Computed values

zinc-blende indium(III) phosphide in #216, point defect Sr(In), charge -1 by DFT-r2SCAN => on-site force constant of Sr (in any direction) 7.1 eV/Å²